Simulation summary

| Compound | Symmetry | Method | Remark | Formation energy from the elements [eV/atom] |
|---|---|---|---|---|
| tetragonal MgAg2SiSe4 | I-42m | DFT (LDA) | - | -0.46 |
| rhombohedral HfTa2VC3 | R3m | RPA@r2SCAN | - | -0.61 |
| La2Ni3MnGe4 | P-4m2 | MS-B86bl | doubtful: it includes the strain energy of another functional's geometry | -0.70 |
| rhombohedral BaTiH4 | R-3m | DFT-HSE06 | - | -0.23 |